{"formula": "Sc3HfZr2Ni6", "sg": "#12", "xc": "PBEsol", "remark": "doubtful: the cell and its end members may not have kept one structure", "ScZrNi2–ScHfNi2 mixing energy (P4/mmm endmembers as reference) [meV/atom]": -0.329}